Simulation summary

Task: estimate the r2SCAN+rVV10 result for carbon dioxide (CO2) (P4_2/mnm, No. 136) (4 GPa) (remark: doubtful).
Answer: (V − V0)/V0 -17.44 %

Task: estimate the r2SCAN+D3(BJ) result for NbMoS4 (R3m, No. 160) (3 GPa).
Answer: (V − V0)/V0 -5.092 %

Task: estimate the PBEsol result for Ir5CoAl4 (P4/mmm, No. 123) (20 GPa).
Answer: (V − V0)/V0 -6.529 %

Q: What does r2SCAN give for HfWTi3C5 (R3m) (at 2 GPa)?
A: The (V − V0)/V0 is -0.703 %.

Q: What does r2SCAN give for RuMo4Ni (P3m1) (at 5 GPa)?
A: The (V − V0)/V0 is -1.846 %.

Q: What does PBEsol give for CrCo2Ge (P4/mmm, No. 123) (2 GPa)?
A: The (V − V0)/V0 is -0.871 %.

Task: estimate the PBEsol result for Mg2Sc3MnS8 (R-3m) (at 2 GPa).
Answer: (V − V0)/V0 -2.499 %

Q: What does r2SCAN+D3(BJ) give for W3VS6Se2 (P3m1, No. 156) (2 GPa)?
A: The (V − V0)/V0 is -3.701 %.